Simulation summary

InGaZnO4 (amorphous), In atom (bonded to 5 O and 1 H; to 6 O without the defect; 2.06 Å from the defect) (the lower in coupling of 2 such) at an O vacancy holding two H (charge 0; as two H on metals; the missing O was bonded to 3 In and 1 Ga; nearest metals Ga at 1.7 Å, In at 2.1 Å, In at 2.3 Å, In at 2.6 Å and Zn at 3.4 Å) by r²SCAN (remark: such values missed their lab check, which had only other elements; a learned potential made the glass) => C_Q (e²qQ/h) of ¹¹⁵In 86 MHz, EFG asymmetry parameter η 0.78